Simulation summary

| Compound | Space group | System | Method | Remark | Result |
|---|---|---|---|---|---|
| atomic Cl adsorbed on Mo(110) precovered with 5.3 O per nm² | - | 1.12 nm² cell | rev-vdW-DF2 | - | nearest surface Mo distance from adsorbate Cl 2.50 angstrom |
| N–Tc pair (neutral atoms, isolated) | - | lowest of the calculated electronic states | scalar-relativistic r²SCAN | - | splitting between the two lowest-energy electron configurations found (R = 1.3 Å) 0.34 eV; splitting between the two lowest-energy electron configurations found (R = 1.4 Å) 0.37 eV |
| bare NiAl(110) surface | - | recoil ejection of Al from the surface, kick along the outward normal to the Al atom, which has 6 Al-Ni and 4 Al-Al bonds to the surface and is outermost, 0.92 nm² cell at 0 K | r2SCAN meta-GGA | not checked against measurements | energy to remove a neutral Al atom to infinity without relaxation 6.27 eV |
| gas-phase dissociative ionization e⁻ + AlMe(AsH3) → AlMe + AsH3⁺ + 2 e⁻ | - | - | B2GP-PLYP-D3(BJ)//ωB97X-D3(BJ) | not checked against measurements | thermochemical threshold at 0 K 9.76 eV |
| the reaction CHCH(CH)O* → CHCH(C)O* + H* on Ir(211) | - | - | rev-vdW-DF2 | this method missed its lab check | reaction barrier measured from the adsorbed reactant 0.75 eV |
| bare AlN(10-10) | - | surface Al atom (bonded to 3 N, and to O of the adsorbate; level with the adsorbate-free surface's top heavy atom) beside intact adsorbed acetic acid, coverage 1.08 per nm² | r²SCAN ΔSCF on r²SCAN+rVV10 geometries | its lab check passed, but had no case like this; its calibration, in a metal, may not carry over; at best metastable, as a reacted form is lower | aluminum 2p3/2 ionisation energy referred to the adsorbate-free surface's vacuum level after calibration against a single measured line 78.07 eV |
| extra K atom in amorphous SiO$_2$ with one OH group per six Si | - | charge state +1, averaged over cells | r2SCAN meta-GGA | the glass is a bond-switching model | Bader atomic charge of K at the TS of the hop 0.90 e; total spin magnetic moment at the top of the migration barrier 0 μ_B; nearest-neighbour distance of K at the migration saddle point 2.48 angstrom; glass strain energy at the top of the migration barrier 0.54 eV |
| amorphous Ga2O3 | - | Ga atom (bonded to 4 O; 3.86 Å from the defect) at interstitial H (charge -1; as H on metal; nearest metals Ga at 1.5 Å, Ga at 2.3 Å, Ga at 3.0 Å, Ga at 3.4 Å and Ga at 3.5 Å) | r2SCAN meta-GGA | not checked against measurements; a learned potential made the glass; usually not the lowest form at this charge; includes a lasting rearrangement of the glass; without the cell's charged background, about 0.2 eV higher per unit of positive charge; with the core hole its sign may differ | Ga 1s binding energy shift in the initial-state approximation, relative to the Ga mean in the pristine film 0.14 eV; initial-state Ga 1s core-level binding energy shift relative to the same atom in the defect-free structure 0.04 eV |
| the product complex of the gas-phase ligand exchange Ti(N(CH3)2)3Cp + AlH3 → TiH(N(CH3)2)2Cp + AlH2(N(CH3)2) | - | singlet | PW6B95-D3(BJ)//ωB97X-D3(BJ) | not checked against measurements | ΔH(298 K) relative to separated reactants -164.1 kJ/mol |
| self-trapped holes (a peroxide at charge +2) in amorphous In-Ga-Zn oxide (In:Ga:Zn = 1:3:2) | - | mean over sites at the top of the valence band, Fermi level at the conduction band minimum, against the perfect film | HISS | a learned potential made the glass; not checked against measurements, and a related check on crystals missed | E^f (q = +2) 5.21 eV |
| rutile TiO$_2$ with 2 Al_Ti and 1 V_O per 16-f.u. cell | - | (101) film with in-plane lattice fixed to IrO$_2$, most favorable arrangement found, P1 symmetry, in the ideal rutile frame, one domain, fixed-cell response at 0 K | GGA-PBEsol | the same calculation in r2SCAN+rVV10 missed its lab check; the rutile cell can't hold a distortion that may lower it; functionals give different space groups; for one orientation of the dopants; seems to include a switch that may be irreversible; the cell is polar, so this may be a frozen ferroelectric's response; r2SCAN+rVV10 missed a lab check of how strain shifts anatase's soft mode; undoped rutile TiO2 comes out much too soft | out-of-plane induced polarization at 1 MV/cm (softer sense) 26.95 μC/cm²; energy-storage density W at 1 MV/cm normal to the film in the softer sense 5.27 J/cm³ |
| amorphous In-Ga-Zn oxide (In:Ga:Zn = 2:2:1) | - | Ga atom (bonded to 4 O; 3.93 Å from the defect) at interstitial H (charge +1; as a hydroxyl; nearest metals Ga at 2.5 Å, Zn at 2.6 Å, In at 2.8 Å, In at 2.8 Å and In at 3.0 Å) | r2SCAN meta-GGA | such values missed their lab check; a learned potential made the glass | nuclear quadrupole coupling constant C_Q of ⁷¹Ga -14.5 MHz; η (EFG) 0.71 |
| GaF$_3$(01$\bar{1}$2) (5-fold-coordinated site) | - | reaction Ga* + F* + SiCl4(g) → GaCl* + SiFCl3(g) at a top Ga atom (originally bonded to 5 F), 2.01 nm² surface cell | RPBE//r²SCAN+rVV10 | not checked against measurements; a state may be metastable | reaction energy for uptake of the ligand -0.29 eV |
| adlayer of chlorine atoms on the Si/Ti-terminated (131) facet of TiSi$_2$ in the C54 structure (unit cell with a < b < c) | - | surface cell area 1.11 nm² | rev-vdW-DF2 | the surface itself rearranges; at best metastable in rev-vdW-DF2; a forced packing, past saturation | work function at a coverage of 11.8 per nm² 5.78 eV; Δq$_{Bader}$ per adsorbate (mean, negative for electron gain) at 11.8 nm⁻² -0.61 e |
| reaction Rh(CH2CHCHCH2)(Cp)* → Rh(Cp)* + CH2CHCHCH2* on Rh(211) | - | - | harmonic transition-state theory on RPBE//rev-vdW-DF2 | DFT didn't follow the whole path | log10(k$_f$/s⁻¹) at 200 °C 12.7; log10(k$_f$/s⁻¹) at 300 °C 12.7; log10(k$_f$/s⁻¹) at 400 °C 12.8; log10 of the site-normalized backward rate constant in s⁻¹ at unit coverages, 300 °C -2.0; log₁₀ of the surface reaction probability per collision from the gas phase at 300 °C 0.0 |
| pristine p(2×2)-reconstructed Si(100) with buckled dimers | - | C atom (in C5H7O; bonded to 2 C, and to Si of the surface) of reacted acetylacetone (enol) (split into C5H7O (on Si) and OH (on Si)), coverage = 0.85/nm2 | r²SCAN+rVV10 | other products may be lower | smallest bonded C–C distance 1.38 angstrom; largest bond length d(C–C) 1.50 angstrom; r(C_ads–Si_surf) 1.88 angstrom; height relative to the topmost heavy atom of the surface before adsorption 1.4 angstrom |
| gaseous Mo(NMe2)2 | - | name: bis(dimethylamido)molybdenum | binary-encounter-Bethe (BEB) theory on Hartree-Fock orbitals with an ωB97M-V threshold | not checked against measurements; Hartree-Fock's electronic state may differ from DFT's | ionization rate constant K$_{iz}$ for Maxwellian electrons at T$_e$ = 2 eV 1.2e-15 m³/s; ionization rate constant K$_{iz}$ for Maxwellian electrons at T$_e$ = 3 eV 6.6e-15 m³/s; ionization rate constant K$_{iz}$ for Maxwellian electrons at T$_e$ = 5 eV 3.4e-14 m³/s; ionization rate constant K$_{iz}$ for Maxwellian electrons at T$_e$ = 10 eV 1.6e-13 m³/s |
| reaction ScI3* + H* → ScI2* + HI* on Sc/Si-terminated ScSi(010) (axes c < a < b) | - | - | r²SCAN+rVV10//rev-vdW-DF2 | the same calculation in rev-vdW-DF2 missed its lab check; close to its periodic image, so may depend on the cell's size; no saddle, and the path may rise further; the top lies below the separated reactants or products | activation energy along the proposed path, from separately adsorbed reactants 2.77 eV |
| amorphous In-Ga-Zn oxide (In:Ga:Zn = 4:2:3) | - | Ga atom (bonded to 4 O; 3.74 Å from the defect) at interstitial H (charge -1; as a hydroxyl; nearest metals Zn at 2.6 Å, In at 2.6 Å, In at 2.7 Å, Ga at 2.8 Å and Ga at 3.1 Å) | HSE06 on r²SCAN geometries | such values missed their lab check; a learned potential made the glass; it may ionize in a larger cell; metals trap two of the electrons, and in HSE06 such forms are almost never as stable as charge +1 | nuclear quadrupole coupling constant C_Q of ⁷¹Ga 20.2 MHz |
| Ba-substituted perovskite SrTiO$_3$ (1 Ba on Sr sites per 4 formula units) | - | (111) film at -2% biaxial strain, space group Pm, pseudocubic axes a ≤ b ≤ c | r²SCAN+rVV10 | this method missed its lab check; functionals disagree on how polar it is; for one orientation of the dopants; the cell is polar, so this may be a frozen ferroelectric's response; r2SCAN+rVV10 missed a lab check of how strain shifts anatase's soft mode; omits the quantum motion that keeps real SrTiO3 non-polar | ω$_{soft}$ (E ∥ a) 67 cm⁻¹; soft-mode frequency along the b axis 67 cm⁻¹; soft-mode frequency ω$_s$ in the c direction 67 cm⁻¹; soft-mode fraction of the ionic dielectric tensor component ε$_{ion}$,aa 0.49; proportion of the ionic dielectric response along b arising from the soft phonon 0.48; soft-mode share of the c-axis lattice permittivity 0.48 |
| amorphous SiO$_2$ surface bearing 4.1 OH groups per nm² | - | reaction O-H* + O-WF5* → (O)2WF4* + HF (later ligand exchange; following O-H* + WF6 → O-WF5* + HF; the grafted W is bonded to one O of the surface), 1.45 nm² surface cell | rev-vdW-DF2//r²SCAN+rVV10 | r2SCAN+rVV10 missed its lab check on barriers; one patch of a glass that a learned potential made | E$_{act}$ 1.01 eV; backward barrier from the adsorbed products 0.59 eV |
| clean α-Al$_2$O$_3$(0001) surface | - | ordered monolayer of the phosphonic acid C12H27O3P (R-PO(OH)2 → RPO3H* + H*, R = dodecyl, H* on a surface anion), 2.56 molecules/nm², 1 per cell | optB88-vdW on rev-vdW-DF2 geometries | not checked against measurements; protons moved, so the layer isn't quite the equation's product; includes a rearrangement of the surface | reaction energy per molecule relative to the uncoated surface and gas-phase molecules (negative = favorable) -5.65 eV |
| the gas-phase dissociative ionization e⁻ + SiMe2(OtBu) → SiMe2⁺ + OtBu + 2 e⁻ | - | - | PBE0-D3(BJ)//ωB97X-D3(BJ) | not checked against measurements | thermochemical threshold at 0 K 11.39 eV |
| bare W(110) | - | reaction AlEt3 → C6H14Al* + H* (by C-H scission; AlEt3 = triethylaluminium) at a full inhibitor layer of (dimethylamino)trimethylsilane (bound by SiMe3(NMe2) → SiC5H14N* + ½ H2; 2.0 per nm²), 1.48 nm² cell | r²SCAN+rVV10 | - | length of the reacting C–H bond in the transition-state structure 1.64 angstrom; length of the reacting H–W bond in the transition-state structure 1.84 angstrom; length of the reacting C–W bond in the transition-state structure 2.28 angstrom |
| the second intermediate in the aqueous cleavage of the Si-N bond of Si(CH3)(NH2)2-NHSiH3 (a cluster model of SiCN) by HF2⁻ | - | 3 further explicit waters, etchant at 1 mol/L, associative path; at this point: adduct | ωB97M-V/SMD//B3LYP-D4 | - | Wiberg bond index (WBI) for the Si-N bond to the departing group 0.55; IAO charge on the central Si atom 1.71 e; net atomic charge of the leaving N from IAO population analysis -0.99 e; Wiberg index of the Si–F bond just formed 0.46 |
| brookite-phase TiO$_2$ with 2 yttrium substituted for titanium and 1 oxygen vacancy for every 8 formula units | - | lowest-energy config. found, stress σ = 0 | DFT-LDA | the same calculation in r2SCAN+rVV10 missed its lab check; the brookite cell is partly reconstructed; these methods wrongly put other TiO2 phases below rutile; the brookite cell's phonons weren't tested | ΔE vs. rutile -172.2 meV per formula unit |
| gas-phase reaction TiCl(OiPr)3 → Ti(OiPr)3 + Cl | - | - | a collision-limit estimate on PBE0-D3(BJ) | not checked against measurements | log10 of the upper limit to the high-pressure-limit rate constant (s⁻¹) at 200 °C -28.6; log10 of the upper limit to the high-pressure-limit rate constant (s⁻¹) at 300 °C -20.4; log10 of the upper limit to the high-pressure-limit rate constant (s⁻¹) at 400 °C -14.7 |
| the reaction CH3NCH* → CH3N* + CH* on Mo/Si-terminated tetragonal MoSi2(110) | - | - | rev-vdW-DF2 | not checked against measurements | energy of reaction with all species adsorbed separately -0.93 eV |
| non-crystalline InGaZnO$_4$ | - | O atom (bonded to 3 In and 1 Ga; 3.40 Å from the defect) at an O vacancy (charge 0; the missing O was bonded to 1 In, 1 Ga and 1 Zn; nearest metals In at 1.8 Å, Zn at 1.9 Å, Ga at 2.3 Å, In at 2.9 Å and In at 3.5 Å) | HSE06 on r²SCAN geometries | such values missed their lab check; a learned potential made the glass | ¹⁷O quadrupole coupling constant (C_Q) 3.35 MHz |
| otherwise clean GaAs(001)-β2(2×4) | - | reaction AsH2* → AsH* + H* (decomposition of an adsorbed fragment; the group's H moves to a surface As atom that is three or more bonds from its site, and its As atom bonds to a surface Ga atom that is two bonds from its site) at a threefold atom at the trench's edge and the dimer atom that it bears (Ga-AsH2 and As-H), 2.55 nm² cell | r²SCAN+rVV10 | - | ΔZPE‡ -0.07 eV; ΔE$_{ZPE}$ of the reaction 0.01 eV |
| CaSn | Cmcm | r2SCAN structure, axes c < a < b | GGA-PBEsol | - | Sharvin conductance per unit area through the (111) plane 0.315 ×10¹⁵ S/m² |
| surface reaction AlH* ⟶ Al* + H* on the Al/Sc-terminated Al$_3$Sc(111) slab | - | - | harmonic transition-state theory on RPBE//rev-vdW-DF2 | - | log10(k$_f$/s⁻¹) at 200 °C 8.9; log10(k$_f$/s⁻¹) at 300 °C 9.6; log10(k$_f$/s⁻¹) at 400 °C 10.1; log10 of the site-normalized backward rate constant in s⁻¹ at unit coverages, 300 °C 8.1 |